Simulation summary

We ran r2SCAN on trigonal Cu₈ZrSc₃ (P3m1, No. 156) and found that its number of 3d electrons per scandium atom in filled states is 1.9, its DOS-weighted average of E − E_F over occupied Sc 3d states is -2.03 eV, its number of 4d electrons per zirconium atom in filled states is 3.4, its DOS-weighted average of E − E_F over occupied Zr 4d states is -2.07 eV, its number of 3d electrons per copper atom in filled states is 9.7 and its DOS-weighted average of E − E_F over occupied Cu 3d states is -3.31 eV.

We ran r2SCAN on Ba8In2Si (C2/m) and found that its number of 3p electrons per silicon atom in filled states is 4.2 and its DOS-weighted average of E − E_F over occupied Si 3p states is -1.32 eV.